Relaxed structures from a DFT study of a Si vacancy near the interface of Si2N2O on Si(001)

They can include metastable forms and reference structures, such as a clean host or a free molecule. Learned potentials proposed many of the starting structures, and made any amorphous part.

A periodic cell (H8N50O25Si160, charge +2), relaxed in r2SCAN:
243
Lattice="11.5491 0 0 0 11.5491 0 -0.0578 0.2343 28.0609" pbc="T T T"
O 7.354 7.473 0.094
N 11.333 0.218 0.167
N 3.513 3.318 0.368
Si 9.502 3.9 0.719
Si 6.554 11.479 0.677
Si 1.388 0.324 0.891
Si 5.112 3.688 0.928
Si 5.899 7.621 0.867
Si 1.374 7.754 0.902
Si 9.709 0.088 0.982
Si 10.485 7.794 0.999
Si 2.085 4.012 1.141
Si 1.911 9.797 2.036
Si 5.838 1.81 2.129
Si 9.636 5.855 2.091
Si 5.978 9.636 2.104
Si 5.606 5.698 2.201
Si 9.54 2.054 2.258
Si 9.771 9.666 2.255
Si 1.686 2.077 2.417
Si 1.94 5.97 2.368
Si 3.912 9.75 3.379
Si 3.821 1.914 3.498
Si 7.664 5.8 3.473
Si 7.652 1.99 3.622
Si 11.492 5.768 3.605
Si 7.804 9.61 3.578
Si 0.11 9.739 3.616
Si 11.375 2.035 3.75
Si 3.842 5.92 3.7
Si 3.849 3.876 4.893
Si 7.705 7.697 4.929
Si 0.003 7.76 4.921
Si 3.884 7.891 4.922
Si 3.849 11.586 4.89
Si 7.726 11.571 4.928
Si 11.532 0.066 5.014
Si 7.703 3.934 4.954
Si 11.496 3.94 5.06
Si 1.945 0.063 6.298
Si 1.938 3.902 6.296
Si 5.75 3.934 6.29
Si 9.633 7.747 6.313
Si 1.94 7.785 6.279
Si 5.787 7.796 6.307
Si 5.777 11.597 6.264
Si 9.6 3.947 6.4
Si 9.612 11.583 6.353
Si 5.783 1.983 7.634
Si 1.95 5.842 7.642
Si 1.93 1.983 7.661
Si 9.608 1.972 7.699
Si 5.752 5.853 7.668
Si 1.922 9.696 7.665
Si 5.792 9.714 7.675
Si 9.612 9.665 7.709
Si 9.65 5.873 7.752
Si 0.017 2.009 9.039
Si 3.842 2.032 9.001
Si 7.679 1.985 9.039
Si 3.825 5.836 9.043
Si 7.682 5.825 9.036
Si 3.853 9.695 9.02
Si 0.081 5.885 9.09
Si 0.023 9.681 9.051
Si 7.69 9.706 9.066
Si 3.865 0.095 10.372
Si 7.685 0.091 10.43
Si 0.004 3.923 10.418
Si 3.839 3.91 10.421
Si 7.676 3.893 10.416
Si 7.714 7.749 10.36
Si 3.861 7.774 10.39
Si -0.02 11.598 10.423
Si 0.148 7.83 10.511
Si 1.938 0.313 11.668
Si 5.792 7.712 11.692
Si 9.663 7.721 11.675
Si 5.74 0.129 11.776
Si 1.911 3.916 11.79
Si 5.75 3.884 11.794
Si 9.616 3.885 11.772
Si 9.617 11.632 11.797
Si 2.113 7.936 11.959
Si 5.524 9.662 12.927
Si 9.44 9.613 12.989
Si 5.764 5.817 13.116
Si 9.576 5.845 13.072
Si 1.987 5.879 13.147
Si 5.709 2.014 13.245
Si 9.637 1.985 13.195
Si 1.89 2.015 13.297
Si 3.449 9.519 14.01
Si 7.453 9.584 14.189
Si 11.518 5.857 14.365
Si 7.706 1.975 14.528
Si 3.885 5.743 14.538
Si 7.681 5.793 14.482
Si 3.787 1.948 14.701
Si 11.5 2 14.686
Si 10.808 9.65 14.877
Si 3.759 7.802 15.633
Si 7.589 11.412 15.577
Si 0.127 7.76 15.71
Si 7.507 7.792 15.701
Si 3.643 11.308 15.717
Si 7.818 3.919 15.912
Si 0.048 4.112 15.874
Si 3.828 3.952 16.105
Si 11.379 11.565 16.069
Si 9.458 8.584 16.709
Si 5.734 10.729 16.833
Si 5.6 8.226 17.039
Si 1.949 7.83 17.135
Si 5.905 3.68 17.241
Si 9.306 11.316 17.177
Si 9.757 4.509 17.259
Si 1.846 4.615 17.348
Si 1.807 11.078 17.261
O 9.163 1.215 17.967
N 1.765 6.273 18.046
N 1.914 9.421 17.982
N 9.078 9.75 18.027
N 6.071 2.225 18.282
Si 9.883 6.729 18.267
H 10.019 3.635 18.42
O 5.268 7.279 18.379
O 1.501 3.492 18.502
N 1.965 0.651 18.577
N 6.296 4.728 18.617
Si 6.123 0.523 18.718
N 8.342 7.285 18.841
Si 1.728 2.19 19.432
Si 5.466 6.003 19.409
Si 8.309 8.921 19.431
Si 8.801 1.534 19.503
Si 6.62 3.308 19.531
N 11.056 7.113 19.515
H 7.954 6.668 19.553
N 4.857 11.204 19.593
Si 3.324 0.338 19.716
Si 1.134 6.559 19.678
Si 1.659 9.455 19.697
N 7.481 0.495 19.854
O 6.81 9.396 19.88
N 3.371 2.044 19.973
N 8.211 3.072 20.008
N 4.087 5.156 20.002
O 0.079 9.681 20.019
N 2.111 7.912 20.338
O 10.104 1.194 20.402
N 2.52 10.631 20.602
Si 4.096 3.418 20.673
Si 10.843 8.416 20.684
Si 5.516 10.003 20.741
N 1.299 5.326 20.791
O 6.316 6.512 20.757
N 0.794 2.48 20.927
O 5.688 3.155 20.86
N 9.216 8.773 20.894
Si 2.97 5.477 21.251
N 4.736 8.574 21.411
Si 7.493 0.328 21.579
Si 10.83 2.059 21.582
Si 8.421 3.278 21.729
O 10.039 3.492 21.794
Si 1.309 3.898 21.787
Si 3.088 8.126 21.814
N 3.023 3.881 21.866
N 6.03 11.123 21.979
Si 5.93 7.437 22.079
O -0.045 8.149 22.142
H 7.684 4.435 22.211
Si 2.426 10.778 22.282
N 8.725 10.967 22.304
N 8.037 1.755 22.482
N 3.044 6.581 22.523
Si 8.693 9.285 22.457
N 7.178 8.471 22.714
O 3.621 11.732 22.702
O 1.075 11.416 22.836
N 2.602 9.259 22.982
Si 5.138 0.317 23.217
N 10.749 1.405 23.198
Si 9.139 0.697 23.399
N 5.171 2.03 23.374
H 6.051 2.523 23.446
N 0.795 4.245 23.437
N 5.391 6.368 23.433
H 6.795 8.807 23.6
Si 11.104 8.055 23.724
Si 0.813 1.078 23.885
O 7.948 6.069 23.861
N 10.53 6.486 23.936
N 9.747 9.12 23.886
N 2.202 2.115 23.953
Si 3.782 5.964 23.988
Si 3.876 2.595 24.3
N 3.497 4.304 24.427
Si 11.311 5.088 24.428
Si 6.526 5.962 24.602
Si 2.201 9.352 24.643
Si 1.891 3.669 24.666
Si 9.206 5.934 24.825
N 0.888 8.2 24.82
N 5.406 11.346 24.813
H 1.783 10.688 24.947
N 8.524 11.55 24.891
N 9.866 4.341 25.017
H 5.231 10.396 25.115
O 6.555 4.465 25.227
Si 9.217 10.02 25.265
O 0.567 0.71 25.446
N 3.219 6.774 25.408
O 3.461 9.287 25.737
O 6.423 7.112 25.761
N 0.673 5.522 25.87
Si 1.516 6.972 25.864
N 4.132 2.067 25.968
Si 5.42 0.962 26.072
N 6.867 1.943 26.136
O 8.087 9.175 26.09
O 8.907 6.668 26.245
N 9.796 1.725 26.318
N 1.642 3.234 26.337
O 10.42 10.477 26.271
Si 8.261 0.967 26.359
Si 9.763 3.42 26.447
Si 10.981 0.465 26.538
Si 6.879 3.612 26.598
Si 7.693 7.696 26.594
Si 3.556 7.934 26.651
Si 2.949 2.424 27.145
Si 0.801 4.411 27.257
N 8.373 3.867 27.372
N 1.987 7.664 27.384
O 5.452 11.656 27.47
O 5.788 4.22 27.584
H 10.017 8.166 27.65
N 10.793 3.969 27.697
O 4.709 8.009 27.748
O 2.413 1.006 27.791
N 8.15 0.277 28.003

A periodic cell (H8N50O25Si160, charge +2), relaxed in r2SCAN:
243
Lattice="11.5491 0 0 0 11.5491 0 -0.0578 0.2343 28.0609" pbc="T T T"
O 7.351 7.478 0.101
N 11.31 0.223 0.174
N 3.49 3.317 0.379
Si 9.48 3.903 0.721
Si 6.532 11.471 0.669
Si 1.364 0.321 0.898
Si 5.09 3.685 0.934
Si 5.892 7.617 0.876
Si 1.346 7.746 0.918
Si 9.685 0.083 0.983
Si 10.452 7.785 1.014
Si 2.061 4.006 1.153
Si 1.869 9.79 2.049
Si 5.794 1.792 2.12
Si 9.591 5.846 2.108
Si 5.944 9.632 2.104
Si 5.568 5.693 2.204
Si 9.5 2.048 2.255
Si 9.729 9.66 2.261
Si 1.645 2.07 2.423
Si 1.897 5.958 2.386
Si 3.87 9.733 3.382
Si 3.777 1.887 3.493
Si 7.608 5.778 3.487
Si 7.601 1.963 3.61
Si 11.443 5.748 3.62
Si 7.756 9.6 3.584
Si 0.061 9.727 3.627
Si 3.803 5.896 3.712
Si 11.328 2.016 3.75
Si 3.79 3.839 4.894
Si 7.637 7.684 4.932
Si 11.488 7.743 4.929
Si 3.828 7.873 4.924
Si 3.786 11.566 4.895
Si 7.656 11.559 4.933
Si 11.466 0.052 5.025
Si 7.618 3.895 4.951
Si 11.427 3.914 5.073
Si 1.877 3.843 6.296
Si 5.673 3.849 6.311
Si 9.558 7.728 6.314
Si 1.879 7.763 6.276
Si 5.719 7.78 6.321
Si 1.879 11.591 6.304
Si 5.704 11.577 6.273
Si 9.503 3.889 6.383
Si 9.534 11.568 6.353
Si 1.882 5.802 7.61
Si 5.681 5.802 7.632
Si 1.854 1.946 7.692
Si 5.672 1.914 7.709
Si 9.517 1.944 7.719
Si 9.525 5.824 7.713
Si 1.839 9.672 7.666
Si 5.701 9.708 7.691
Si 9.513 9.652 7.704
Si 11.47 1.934 9.047
Si 3.759 5.747 9.001
Si 7.574 5.776 9.033
Si 11.518 5.751 8.991
Si 3.754 9.709 9.041
Si 11.471 9.681 9.028
Si 3.722 1.907 9.106
Si 7.599 1.913 9.085
Si 7.595 9.695 9.08
Si 3.801 7.736 10.302
Si 7.531 7.72 10.335
Si 11.441 7.725 10.328
Si 7.603 3.846 10.421
Si 3.773 3.865 10.429
Si 11.493 3.86 10.411
Si 11.426 11.579 10.448
Si 7.604 11.579 10.522
Si 3.645 11.553 10.552
Si 1.868 7.49 11.519
Si 9.477 7.619 11.598
Si 5.639 7.713 11.74
Si 5.621 0.099 11.826
Si 9.559 3.795 11.752
Si 1.858 3.866 11.798
Si 5.687 3.858 11.804
Si 9.574 11.512 11.884
Si 1.65 11.561 11.995
Si 9.51 5.762 13.006
Si 9.467 9.42 13.046
Si 5.437 9.665 13.024
Si 1.874 5.849 13.137
Si 5.709 5.798 13.121
Si 9.654 1.936 13.219
Si 1.86 2.023 13.296
Si 5.685 2.005 13.276
Si 1.167 10.177 14.01
Si 7.453 9.51 14.208
Si 11.414 6.189 14.298
Si 3.501 9.761 14.445
Si 7.711 1.956 14.527
Si 3.821 5.785 14.517
Si 7.65 5.776 14.465
Si 3.777 1.991 14.737
Si -0.016 2.188 14.713
Si 11.028 8.592 14.711
Si 7.694 11.378 15.546
Si 7.614 7.748 15.739
Si 3.832 7.824 15.676
Si -0.008 4.399 15.832
Si 0.096 11.571 15.829
Si 7.818 3.908 15.9
Si 3.896 11.474 15.987
Si 3.815 4.01 16.109
Si 9.669 8.399 16.752
Si 5.935 10.71 16.919
Si 5.707 8.195 17.086
Si 9.457 11.204 17.069
Si 5.917 3.692 17.242
Si 9.737 4.524 17.294
Si 1.824 4.667 17.322
Si 1.919 11.183 17.281
Si 2.267 7.87 17.36
O 9.371 1.066 17.942
N 1.956 9.45 18.003
N 9.182 9.697 17.964
N 1.768 6.368 18.066
N 6.114 2.221 18.263
H 10.121 3.5 18.288
Si 9.882 6.715 18.332
O 5.309 7.279 18.428
O 1.491 3.531 18.471
N 1.948 0.684 18.648
N 6.341 4.725 18.625
Si 6.199 0.526 18.733
N 8.342 7.291 18.899
Si 8.913 1.485 19.446
Si 1.753 2.246 19.434
Si 5.533 5.998 19.439
Si 8.352 8.948 19.405
Si 6.687 3.291 19.507
N 11.056 7.101 19.603
N 4.891 11.248 19.602
Si 3.356 0.388 19.742
Si 1.131 6.599 19.744
H 7.967 6.735 19.665
Si 1.668 9.503 19.735
N 7.566 0.496 19.843
N 3.41 2.102 19.948
N 8.291 3.037 19.942
O 6.847 9.424 19.87
N 4.139 5.172 20.016
O 0.09 9.705 20.022
O 10.183 1.194 20.407
N 2.132 7.953 20.358
N 2.558 10.66 20.622
Si 4.159 3.444 20.68
Si 10.853 8.443 20.706
Si 5.558 10.035 20.74
O 5.753 3.15 20.844
N 1.363 5.336 20.797
O 6.354 6.518 20.796
N 0.849 2.512 20.943
N 9.235 8.828 20.893
Si 3.028 5.497 21.266
N 4.772 8.604 21.415
Si 7.546 0.366 21.57
Si 10.881 2.081 21.584
Si 8.479 3.291 21.666
O 10.09 3.515 21.767
Si 1.37 3.916 21.811
Si 3.126 8.162 21.833
N 3.088 3.903 21.886
N 6.075 11.169 21.968
H 7.737 4.469 22.094
Si 5.957 7.463 22.098
O -0.021 8.203 22.165
Si 2.464 10.811 22.303
N 8.763 11.004 22.313
N 8.08 1.796 22.468
N 3.07 6.612 22.53
Si 8.712 9.322 22.459
O 3.658 0.233 22.68
N 7.203 8.5 22.728
O 1.109 11.442 22.854
N 2.646 9.292 23.008
Si 5.175 0.357 23.208
N 10.781 1.439 23.205
Si 9.166 0.736 23.404
N 5.198 2.068 23.392
N 0.825 4.278 23.443
N 5.402 6.396 23.448
H 6.073 2.57 23.465
H 6.835 8.819 23.626
Si 11.11 8.082 23.739
Si 0.833 1.104 23.901
O 7.954 6.064 23.86
N 10.541 6.507 23.934
N 9.752 9.141 23.895
N 2.216 2.146 23.963
Si 3.795 5.993 24.005
Si 3.89 2.622 24.313
Si 11.323 5.108 24.426
N 3.511 4.333 24.454
Si 6.535 5.971 24.612
Si 1.904 3.699 24.689
Si 2.208 9.376 24.663
Si 9.215 5.951 24.822
N 0.895 8.222 24.832
N 5.412 11.363 24.801
N 8.528 11.576 24.888
N 9.878 4.359 25.014
H 1.783 10.71 24.962
H 5.237 10.41 25.092
O 6.544 4.474 25.232
Si 9.213 10.041 25.268
N 3.219 6.805 25.416
O 0.569 0.733 25.46
O 6.435 7.121 25.769
O 3.453 9.315 25.773
N 0.682 5.532 25.873
Si 1.517 6.989 25.874
N 4.123 2.072 25.979
Si 5.412 0.967 26.072
N 6.856 1.952 26.144
O 8.085 9.194 26.095
O 8.917 6.689 26.239
N 9.787 1.744 26.324
N 1.632 3.242 26.347
O 10.418 10.495 26.272
Si 8.252 0.981 26.361
Si 9.756 3.44 26.445
Si 10.974 0.484 26.543
Si 6.865 3.62 26.603
Si 7.7 7.711 26.602
Si 3.547 7.952 26.671
Si 2.934 2.423 27.156
Si 0.791 4.421 27.266
N 8.361 3.885 27.364
N 1.978 7.668 27.402
O 5.439 11.643 27.456
O 5.771 4.219 27.592
N 10.778 3.99 27.702
H 9.993 8.161 27.663
O 2.392 1.004 27.8
O 4.708 8.009 27.755
N 8.132 0.277 27.999

A periodic cell (H8N50O25Si160, charge +1, net moment 1 μB), relaxed in r2SCAN:
243
Lattice="11.5491 0 0 0 11.5491 0 -0.0578 0.2343 28.0609" pbc="T T T"
O 7.345 7.473 0.101
N 11.316 0.222 0.172
N 3.494 3.318 0.369
Si 9.485 3.901 0.726
Si 6.532 11.475 0.672
Si 1.372 0.323 0.895
Si 5.093 3.685 0.934
Si 5.886 7.617 0.873
Si 1.355 7.75 0.913
Si 9.691 0.085 0.987
Si 10.462 7.785 1.016
Si 2.066 4.008 1.146
Si 1.885 9.793 2.046
Si 5.807 1.796 2.123
Si 9.607 5.845 2.113
Si 5.953 9.633 2.105
Si 5.579 5.694 2.206
Si 9.516 2.047 2.262
Si 9.744 9.661 2.265
Si 1.663 2.072 2.421
Si 1.912 5.963 2.378
Si 3.885 9.741 3.387
Si 3.795 1.899 3.5
Si 7.624 5.78 3.493
Si 7.617 1.967 3.614
Si 11.467 5.753 3.622
Si 7.771 9.6 3.587
Si 0.082 9.73 3.628
Si 3.814 5.909 3.708
Si 11.352 2.021 3.755
Si 3.817 3.86 4.893
Si 7.662 7.688 4.941
Si 11.519 7.748 4.934
Si 3.849 7.88 4.929
Si 3.812 11.575 4.9
Si 7.682 11.559 4.938
Si 11.5 0.055 5.028
Si 7.649 3.895 4.958
Si 11.468 3.92 5.075
Si 1.918 3.863 6.306
Si 5.699 3.88 6.311
Si 9.591 7.732 6.319
Si 1.909 7.769 6.291
Si 5.74 7.784 6.328
Si 1.912 11.598 6.317
Si 5.733 11.584 6.283
Si 9.546 3.901 6.383
Si 9.569 11.571 6.356
Si 1.933 5.811 7.633
Si 5.684 1.941 7.694
Si 1.901 1.96 7.694
Si 9.57 1.952 7.714
Si 5.726 5.816 7.659
Si 9.59 5.828 7.719
Si 1.878 9.679 7.682
Si 5.726 9.708 7.7
Si 9.562 9.657 7.712
Si 7.623 1.989 9.031
Si 0.023 5.788 9.02
Si 3.812 5.759 9.036
Si 7.646 5.816 9.043
Si 3.752 1.895 9.133
Si -0.019 1.956 9.056
Si 3.789 9.688 9.073
Si 7.634 9.71 9.07
Si 11.517 9.681 9.055
Si 3.863 7.718 10.347
Si 7.582 0.109 10.415
Si -0.018 3.88 10.42
Si 3.801 3.853 10.447
Si 7.649 3.888 10.425
Si 0.034 7.734 10.374
Si 7.664 7.754 10.365
Si 11.491 11.595 10.453
Si 3.648 11.52 10.592
Si 9.533 0.122 11.729
Si 1.985 7.623 11.694
Si 5.757 7.696 11.723
Si 9.628 7.739 11.652
Si 5.664 0.117 11.806
Si 1.881 3.832 11.822
Si 5.727 3.864 11.806
Si 9.598 3.896 11.774
Si 1.657 11.453 12.129
Si 9.688 9.685 12.933
Si 5.729 9.662 12.977
Si 1.937 5.805 13.145
Si 5.766 5.797 13.131
Si 9.586 5.868 13.059
Si 9.632 1.994 13.191
Si 1.833 1.97 13.322
Si 5.693 2.007 13.276
Si 0.232 10.063 14.034
Si 7.733 9.549 14.223
Si 11.506 6.055 14.379
Si 3.852 9.66 14.359
Si 7.71 1.962 14.536
Si 3.871 5.768 14.518
Si 7.7 5.785 14.477
Si 3.762 2.002 14.721
Si 11.48 2.12 14.724
Si 0.097 8.162 15.498
Si 7.636 11.389 15.585
Si 3.789 7.771 15.714
Si 7.65 7.762 15.733
Si 7.824 3.908 15.915
Si -0.012 4.264 15.858
Si 3.733 11.45 15.875
Si 11.44 11.545 15.883
Si 3.801 4.003 16.111
Si 9.655 8.309 16.834
Si 5.811 10.691 16.854
Si 5.684 8.179 17.044
Si 1.863 7.901 17.064
Si 9.369 11.172 17.134
Si 5.898 3.688 17.227
Si 9.736 4.467 17.326
Si 1.791 4.673 17.327
Si 1.791 11.128 17.257
O 9.316 1.053 17.977
N 1.672 6.343 18.006
N 1.889 9.469 17.97
N 9.154 9.64 18.009
N 6.089 2.21 18.249
H 10.099 3.428 18.312
Si 9.826 6.644 18.407
O 5.331 7.274 18.406
O 1.487 3.531 18.484
N 1.926 0.682 18.593
N 6.315 4.709 18.619
Si 6.151 0.516 18.704
N 8.295 7.22 18.983
Si 1.724 2.229 19.414
Si 5.506 5.991 19.417
Si 8.323 8.893 19.438
Si 8.862 1.479 19.469
Si 6.648 3.278 19.501
N 11.032 7.077 19.628
N 4.859 11.225 19.577
Si 3.318 0.362 19.701
Si 1.124 6.583 19.678
Si 1.659 9.475 19.684
N 7.51 0.487 19.839
H 7.922 6.698 19.772
N 3.374 2.071 19.945
O 6.825 9.408 19.881
N 8.248 3.03 19.957
N 4.112 5.157 19.991
O 0.083 9.68 20.031
N 2.118 7.931 20.33
O 10.131 1.18 20.429
N 2.526 10.649 20.597
Si 4.119 3.427 20.657
Si 10.849 8.424 20.716
Si 5.521 10.019 20.724
O 5.711 3.13 20.834
N 1.34 5.332 20.77
O 6.303 6.496 20.801
N 0.808 2.504 20.928
N 9.226 8.806 20.916
Si 2.999 5.488 21.239
N 4.741 8.594 21.409
Si 7.501 0.346 21.567
Si 10.848 2.075 21.585
Si 8.437 3.278 21.677
O 10.048 3.505 21.779
Si 1.336 3.919 21.78
Si 3.089 8.143 21.803
N 3.054 3.892 21.865
N 6.031 11.149 21.962
H 7.693 4.45 22.117
Si 5.922 7.455 22.093
O -0.027 8.198 22.178
Si 2.427 10.793 22.276
N 8.718 10.987 22.319
N 8.04 1.778 22.47
N 3.055 6.595 22.512
Si 8.688 9.304 22.467
O 3.618 0.202 22.7
N 7.174 8.486 22.729
O 1.076 11.43 22.837
N 2.608 9.273 22.983
Si 5.139 0.335 23.204
N 10.751 1.428 23.206
Si 9.135 0.722 23.4
N 5.17 2.047 23.378
H 6.047 2.547 23.43
N 0.803 4.272 23.43
N 5.383 6.389 23.45
H 6.792 8.821 23.616
Si 11.097 8.079 23.743
Si 0.809 1.089 23.889
O 7.941 6.062 23.863
N 10.526 6.504 23.939
N 9.732 9.134 23.903
N 2.194 2.131 23.956
Si 3.774 5.981 23.987
Si 3.87 2.609 24.299
N 3.492 4.32 24.436
Si 11.31 5.104 24.422
Si 6.52 5.971 24.61
Si 2.202 9.366 24.642
Si 1.885 3.685 24.669
Si 9.202 5.946 24.824
N 0.882 8.222 24.837
N 5.404 11.357 24.8
H 1.792 10.705 24.943
N 8.516 11.571 24.895
N 9.866 4.355 25.017
H 5.227 10.407 25.099
O 6.538 4.474 25.235
Si 9.2 10.038 25.274
N 3.206 6.79 25.407
O 0.557 0.717 25.451
O 3.454 9.3 25.748
O 6.423 7.121 25.768
N 0.667 5.533 25.872
Si 1.507 6.986 25.871
N 4.118 2.07 25.968
Si 5.409 0.967 26.066
N 6.853 1.952 26.143
O 8.073 9.192 26.103
O 8.905 6.685 26.242
N 9.785 1.74 26.327
N 1.627 3.242 26.337
O 10.405 10.49 26.28
Si 8.249 0.98 26.365
Si 9.753 3.436 26.448
Si 10.969 0.477 26.543
Si 6.865 3.62 26.603
Si 7.689 7.708 26.602
Si 3.545 7.943 26.656
Si 2.933 2.426 27.145
Si 0.79 4.42 27.26
N 8.36 3.881 27.37
N 1.979 7.667 27.395
O 5.441 11.649 27.456
O 5.773 4.222 27.593
N 10.779 3.986 27.701
O 4.702 8.007 27.748
H 9.996 8.156 27.666
O 2.393 1.007 27.791
N 8.133 0.281 28.004

A periodic cell (H8N50O25Si160, charge +2), relaxed in HSE06:
243
Lattice="11.5491 0 0 0 11.5491 0 -0.0578 0.2343 28.0609" pbc="T T T"
O 7.336 7.49 0.095
N 11.315 0.225 0.17
N 3.498 3.312 0.38
Si 9.495 3.907 0.729
Si 6.541 11.491 0.668
Si 1.367 0.325 0.893
Si 5.092 3.683 0.947
Si 5.88 7.625 0.867
Si 1.349 7.747 0.912
Si 9.693 0.094 0.98
Si 10.458 7.788 1.034
Si 2.073 4.006 1.147
Si 1.876 9.793 2.043
Si 5.808 1.798 2.134
Si 9.605 5.847 2.123
Si 5.95 9.643 2.097
Si 5.576 5.702 2.206
Si 9.518 2.054 2.264
Si 9.741 9.673 2.267
Si 1.662 2.073 2.42
Si 1.91 5.964 2.377
Si 3.881 9.748 3.378
Si 3.793 1.9 3.498
Si 7.618 5.785 3.494
Si 7.617 1.976 3.619
Si 11.466 5.754 3.622
Si 7.764 9.608 3.583
Si 0.078 9.735 3.627
Si 3.812 5.914 3.707
Si 11.35 2.027 3.755
Si 3.813 3.863 4.886
Si 7.654 7.694 4.937
Si 11.511 7.751 4.927
Si 3.844 7.889 4.921
Si 3.808 11.578 4.895
Si 7.677 11.566 4.933
Si 11.496 0.06 5.025
Si 7.639 3.905 4.962
Si 11.464 3.924 5.076
Si 1.908 0.056 6.309
Si 1.917 3.862 6.3
Si 5.685 3.886 6.316
Si 9.584 7.739 6.312
Si 1.903 7.776 6.279
Si 5.731 7.794 6.323
Si 5.727 11.593 6.276
Si 9.562 11.579 6.347
Si 9.537 3.902 6.379
Si 1.924 5.816 7.617
Si 5.68 1.945 7.693
Si 1.9 1.962 7.692
Si 9.565 1.955 7.708
Si 5.716 5.832 7.66
Si 9.562 5.832 7.705
Si 1.87 9.684 7.667
Si 5.725 9.719 7.692
Si 9.548 9.665 7.701
Si 7.621 1.996 9.026
Si 11.525 1.951 9.045
Si 0.004 5.754 8.985
Si 3.787 5.756 9.036
Si 7.631 5.826 9.049
Si 11.507 9.7 9.03
Si 3.75 1.896 9.131
Si 3.78 9.711 9.052
Si 7.625 9.723 9.067
Si 11.502 7.727 10.306
Si 3.878 7.755 10.337
Si 7.584 0.121 10.413
Si 3.798 3.852 10.448
Si 7.646 3.892 10.421
Si 11.519 3.869 10.414
Si 7.64 7.77 10.364
Si 11.486 11.598 10.451
Si 3.654 11.522 10.594
Si 1.921 7.393 11.49
Si 9.531 0.126 11.728
Si 5.745 7.711 11.75
Si 9.599 7.737 11.657
Si 5.669 0.142 11.805
Si 1.872 3.811 11.808
Si 5.727 3.874 11.802
Si 9.591 3.892 11.774
Si 1.659 11.458 12.105
Si 9.732 9.69 12.925
Si 5.807 9.697 12.982
Si 5.776 5.802 13.129
Si 9.584 5.864 13.055
Si 9.638 1.992 13.192
Si 1.924 5.78 13.159
Si 1.831 1.962 13.328
Si 5.704 2.024 13.279
Si 0.27 10.055 14.015
Si 7.796 9.562 14.231
Si 11.495 6.061 14.383
Si 7.717 1.975 14.541
Si 3.882 5.791 14.503
Si 7.705 5.794 14.478
Si 4.149 9.745 14.611
Si 3.772 2.048 14.713
Si 11.482 2.118 14.726
Si 0.116 8.169 15.5
Si 7.661 11.399 15.592
Si 7.68 7.771 15.735
Si 3.809 7.76 15.756
Si 7.828 3.921 15.915
Si -0.007 4.267 15.86
Si 11.456 11.537 15.872
Si 3.727 11.55 15.951
Si 3.804 4.035 16.11
Si 9.674 8.32 16.845
Si 5.831 10.659 16.848
Si 1.864 7.908 17.082
Si 5.718 8.15 17.063
Si 9.385 11.174 17.14
Si 5.904 3.692 17.229
Si 9.735 4.485 17.319
Si 1.792 4.681 17.336
Si 1.779 11.129 17.292
O 9.345 1.046 17.984
N 1.674 6.35 18.009
N 1.893 9.473 17.98
N 9.167 9.647 18.004
N 6.095 2.206 18.233
H 10.081 3.436 18.297
Si 9.842 6.656 18.412
O 5.362 7.256 18.414
O 1.501 3.521 18.47
N 1.92 0.679 18.618
N 6.321 4.697 18.622
Si 6.15 0.524 18.712
N 8.308 7.235 18.973
Si 1.729 2.235 19.428
Si 5.521 5.976 19.434
Si 8.337 8.904 19.44
Si 8.873 1.476 19.471
Si 6.656 3.263 19.498
N 11.042 7.077 19.632
N 4.865 11.223 19.563
Si 3.322 0.361 19.712
Si 1.134 6.585 19.69
Si 1.671 9.473 19.7
N 7.511 0.491 19.829
H 7.92 6.714 19.755
N 3.379 2.07 19.946
N 8.258 3.026 19.945
O 6.838 9.422 19.871
N 4.125 5.145 19.996
O 0.098 9.675 20.038
N 2.129 7.928 20.333
O 10.137 1.181 20.431
N 2.549 10.641 20.608
Si 4.128 3.423 20.661
Si 10.858 8.422 20.722
Si 5.535 10.023 20.728
O 5.718 3.113 20.823
N 1.358 5.327 20.768
O 6.315 6.492 20.806
N 0.812 2.512 20.928
N 9.237 8.815 20.912
Si 3.012 5.486 21.241
N 4.755 8.596 21.405
Si 7.506 0.349 21.565
Si 10.852 2.077 21.587
Si 8.444 3.274 21.668
O 10.052 3.504 21.769
Si 1.346 3.917 21.791
Si 3.105 8.148 21.804
N 3.065 3.891 21.868
N 6.031 11.162 21.956
H 7.697 4.446 22.102
Si 5.929 7.453 22.096
O -0.031 8.188 22.182
Si 2.439 10.793 22.29
N 8.717 10.989 22.317
N 8.05 1.776 22.458
N 3.077 6.598 22.505
Si 8.694 9.307 22.466
O 3.628 0.204 22.71
N 7.18 8.489 22.721
O 1.092 11.445 22.835
N 2.615 9.27 22.986
Si 5.147 0.346 23.211
N 10.757 1.427 23.2
Si 9.143 0.724 23.394
N 5.169 2.056 23.385
H 6.044 2.557 23.446
N 0.803 4.276 23.428
N 5.391 6.396 23.455
H 6.799 8.826 23.605
Si 11.095 8.08 23.748
Si 0.816 1.098 23.889
O 7.945 6.058 23.869
N 9.737 9.143 23.899
N 2.19 2.151 23.958
Si 3.782 5.987 23.989
N 10.525 6.509 23.956
Si 3.863 2.616 24.303
N 3.491 4.33 24.438
Si 11.31 5.106 24.421
Si 6.527 5.985 24.619
Si 2.197 9.358 24.645
Si 1.884 3.706 24.681
Si 9.202 5.948 24.837
N 0.881 8.215 24.836
N 5.418 11.37 24.804
H 1.769 10.697 24.929
N 8.529 11.586 24.892
N 9.872 4.363 25.028
H 5.224 10.425 25.108
O 6.541 4.499 25.263
Si 9.206 10.05 25.27
O 0.558 0.716 25.445
N 3.208 6.806 25.4
O 6.428 7.147 25.761
O 3.438 9.309 25.759
N 0.698 5.511 25.855
Si 1.512 6.981 25.864
N 4.12 2.078 25.968
Si 5.42 0.986 26.063
N 6.864 1.967 26.141
O 8.086 9.202 26.1
O 8.898 6.692 26.248
N 9.793 1.748 26.33
N 1.635 3.236 26.343
O 10.406 10.499 26.278
Si 8.258 0.992 26.365
Si 10.972 0.483 26.54
Si 9.761 3.442 26.456
Si 6.876 3.629 26.616
Si 7.691 7.724 26.6
Si 3.536 7.95 26.659
Si 2.937 2.424 27.151
Si 0.799 4.415 27.259
N 8.373 3.884 27.38
N 1.971 7.658 27.393
O 5.451 11.675 27.457
O 5.791 4.211 27.62
N 10.787 3.997 27.706
H 9.986 8.148 27.686
O 2.395 1.009 27.8
O 4.689 8.005 27.752
N 8.138 0.295 28.004
